crystal	symmetry	method	max. atomic moment [μB]	J$_s$ [T]	energy change from FM to the most stable non-FM ordering [meV per magnetic atom]
Na2 O6 Ru1 Sb1	R-3	DFT-r2SCAN	1.40	0.00	-230